Sr3Cu2Ge3 in Cmcm, neutral Ge interstitial, periodic cell with 32 atoms by r2SCAN meta-GGA -> largest displacement magnitude among host-lattice atoms 0.460 Å